First-principles data

crystal & space group & theory & result \\
\hline
La3Pd8Cu & R3m & r2SCAN & average imaginary part of the interband relative permittivity (800–2500 nm) 37 \\
K$_2$Co(SeO$_4$)$_2$·2H$_2$O & P$\bar{1}$, No. 2 & r2SCAN+U & Bader volume averaged over K sites 19.5 Å^3; Bader volume averaged over Co sites 9.3 Å^3; Bader volume averaged over H sites 1.8 Å^3; Bader volume averaged over Se sites 8.4 Å^3; Bader volume averaged over O sites 16.5 Å^3 \\
Cu$_5$Cs$_3$O$_4$ & P2$_1$/c, No. 14 & r2SCAN & m*$_h$,a 4.3 m0; effective hole mass parallel to b 4.8 m0 \\
Ga$_4$AgPtY$_2$ & Amm2, No. 38 & r2SCAN & Bader volume averaged over Y sites 15.5 Å^3; Bader volume averaged over Pt sites 25.0 Å^3; Bader volume averaged over Ag sites 21.4 Å^3; Bader volume averaged over Ga sites 17.9 Å^3 \\
In$_2$Rh$_3$Sb & Cmcm, No. 63 & HSE06 & calculated E$_{gap}$ 0.00 eV \\
PdFr$_2$H$_4$ & P4$_2$/mnm, No. 136 & r2SCAN+rVV10 & average Bader charge of Fr 0.80 e; average Bader charge of Pd -0.08 e; average Bader charge of H -0.38 e \\
Rh$_2$Ca$_3$Ge$_2$ & Pbcm, No. 57 & r2SCAN & formation energy -0.81 eV atom⁻¹ \\
BiZnAg & C2/m, No. 12 & HSE06 & calculated band gap with SOC 0.00 eV \\
C11H16O2 & P21 & HSE06 & calculated E$_{gap}$ 5.36 eV \\
ZnRh$_6$Mn$_5$ & Immm, No. 71 & r2SCAN & magnetization M 0.00 μB/atom \\
Ca2Rh2In & Immm & r2SCAN & wavelength of the dip in reflectivity 400 nm; reflectance at the dip 48 % \\
Al$_5$HfMg$_2$ & I4/mmm, No. 139 & r2SCAN & Al–Al nearest-neighbor distance 2.84 Å; Hf–Al nearest-neighbor distance 2.84 Å; Mg–Mg nearest-neighbor distance 2.84 Å \\
Bi$_2$PtMg$_6$ & P$\bar{6}$2m, No. 189 & r2SCAN & second-order elastic constant C$_{11}$ 69.2 GPa; second-order elastic constant C$_{12}$ 32.0 GPa; second-order elastic constant C$_{13}$ 47.7 GPa; second-order elastic constant C$_{33}$ 54.2 GPa; second-order elastic constant C$_{44}$ 15.7 GPa \\
Ca5LaMg4 & P4/mmm & r2SCAN & shear elastic modulus 15.2 GPa; modulus of elasticity 37.7 GPa; Poisson's ratio ν 0.24; mass density 2.17 g cm⁻³; hydrostatic bulk modulus 24.5 GPa; elastic anisotropy index Aᵁ 1.9 \\
Sn$_2$Al$_3$FeZr$_3$ & P$\bar{6}$2m, No. 189 & r2SCAN & maximum spin moment within an atomic sphere 1.34 μ_B \\
Ir$_3$NiLa$_2$Ge$_4$ & P$\bar{4}$m2, No. 115 & r2SCAN & Bader volume averaged over La sites 20.4 Å^3; Bader volume averaged over Ni sites 14.5 Å^3; Bader volume averaged over Ir sites 22.7 Å^3; Bader volume averaged over Ge sites 15.5 Å^3 \\